Task: estimate the r2SCAN+rVV10 result for AlMe3 adsorbed on α-cristobalite SiO2(101) with 4.9 F per nm² (non-dissociative adsorption, θ = 0.61 nm⁻²).
Answer: surface deformation energy 0.04 eV, adsorbate strain energy (distortion/interaction analysis) 0.04 eV, adsorbate-surface interaction energy E$_{int}$ at the adsorbed geometry -0.61 eV and non-local van der Waals contribution to the adsorption energy -0.26 eV

Q: What does PBEsol + Boltzmann transport with a constant mean free path give for ZrAs2 (Pnma) (r2SCAN structure, axes b < a < c) (remark: the same calculation in r2SCAN missed its lab check; the mean Hall coefficient's sign depends on the scattering that is assumed; so anisotropic that a polycrystal's value can lie far from the mean)?
A: The ordinary low-field Hall coefficient R$_H$ for B ∥ a at 295 K (negative for electrons) is 37.1 ×10⁻¹⁰ m³/C, the normal Hall coefficient at 295 K (low field along b, negative for n-type conduction) is -71.5 ×10⁻¹⁰ m³/C, the low-field ordinary Hall coefficient R$_H$ at 295 K for B ∥ c is -10.6 ×10⁻¹⁰ m³/C and the orientation-averaged normal Hall coefficient at 295 K (low field, negative for n-type conduction) is -15.0 ×10⁻¹⁰ m³/C.

Task: estimate the r2SCAN result for Co at the coincidence interface of Cu(111) with Si-terminated 3C-SiC(111) (one solute atom per 0.72 nm², matched at 13:9 surface cells, rotated by 13.9°, SiC strained by -1.4% and -1.4%) (remark: not checked against measurements; an idealized interface, with no sites tried inside the SiC; the conductor would break within itself first).
Answer: solute free-surface segregation energy, Cu fracture surface vs bulk Cu substitutional site (negative if favourable) 0.01 eV

Task: estimate the HSE06 on r2SCAN geometries result for a Zn atom (bonded to 4 O; 3.82 Å from the defect) at interstitial H (charge -1; as a hydroxyl; nearest metals Zn at 2.2 Å, Zn at 2.4 Å, Zn at 2.4 Å, Ga at 2.6 Å and In at 2.9 Å) in In-Ga-Zn oxide (amorphous, 1:1:4 metal atomic ratio) (remark: such values missed their lab check; a learned potential made the glass; it may ionize in a larger cell; metals trap two of the electrons, and in HSE06 such forms are almost never as stable as charge +1; the sign means little, as η is near 1).
Answer: nuclear quadrupole coupling constant C_Q of ⁶⁷Zn 24.2 MHz

Task: estimate the r2SCAN+rVV10//rev-vdW-DF2 result for CH$_2$OH* → HCHO* + H* on Ir(111) (remark: the same calculation in rev-vdW-DF2 missed its lab check).
Answer: E$_a$ from the adsorbed reactant 0.78 eV

Q: What does r2SCAN+rVV10 give for C5H5N adsorbed on clean Ta(110) (non-dissociative adsorption, θ = 0.81 nm⁻²)?
A: The surface deformation energy is 0.33 eV, the adsorbate strain energy (distortion/interaction analysis) is 4.07 eV, the adsorbate-surface interaction energy E$_{int}$ at the adsorbed geometry is -8.43 eV and the non-local van der Waals contribution to the adsorption energy is -0.64 eV.

Q: What does LDA give for Si-doped layered hexagonal AlN with charge-compensating cation vacancies (Si on 12.5%, vacancies on 4.17% of cation sites), layers held flat (stress-free, Al$_{40}$Si$_6$N$_{48}$ SQS supercell, one configuration) (remark: not checked against measurements)?
A: The ΔE relative to wurtzite is 180.6 meV per formula unit.

Q: What does r2SCAN ΔSCF on r2SCAN+rVV10 geometries give for a C atom (in C6H18HfN3O3; bonded to 2 H, N and O) of the adsorbed product of the step O-Hf(NMe2)3* + O3 → O-Hf(NMe2)2(NMeCH2-OOOH)* (earlier: Hf(NMe2)4 binds at O-H and loses NMe2 as HNMe2) on hydroxylated monoclinic HfO2(-111), with 2.3 terminal OH and 2.3 bridging OH per nm² (coverage 0.76 per nm²) (remark: its lab check passed, but had no case like this; the product may have lower forms)?
A: The BE(C 1s) relative to E$_{vac}$ of the surface prior to adsorption (single-line experimental calibration) is 291.74 eV.

Q: What does RPBE give for the Σ15 (5-12)[11-2] symmetric tilt grain boundary in CsCl-type IrAl (remark: not checked against measurements)?
A: The ideal work of separation is 2.95 J m-2.

Task: estimate the RPBE//r2SCAN+rVV10 result for the reaction Y* + 3 F* + SiI4(g) → Y vacancy + YF2I(g) + SiFI3(g) at a top Y atom (originally bonded to 8 F) on YF$_3$ surface with (010) orientation (surface unit cell of 1.66 nm²) (remark: r2SCAN+rVV10 missed its lab check on which materials etch).
Answer: overall reaction energy, normalized per atom removed 3.11 eV

Task: estimate the RPBE//r2SCAN+rVV10 result for the reaction Cu* + 2 Htfac(g) → Cu(tfac)2(g) + H2(g) (tfac = trifluoroacetylacetonate) at the added Cu atom (originally bonded to 3 Cu) on Cu(111) + adatom (surface unit cell of 1.37 nm²) (remark: not checked against measurements).
Answer: overall reaction energy, normalized per atom removed 0.43 eV

Task: estimate the HSE06 on r2SCAN geometries result for an O atom (bonded to 3 In; 3.75 Å from the defect) at interstitial H (charge -1; as a hydroxyl; nearest metals Zn at 2.6 Å, In at 2.7 Å, In at 2.8 Å, In at 3.0 Å and Ga at 3.2 Å) in In-Ga-Zn oxide (amorphous, 2:2:1 metal atomic ratio) (remark: such values missed their lab check; a learned potential made the glass; metals trap two of the electrons, and in HSE06 such forms are almost never as stable as charge +1; includes a lasting rearrangement of the glass).
Answer: ¹⁷O quadrupole coupling C_Q (eQV_zz/h) 5.55 MHz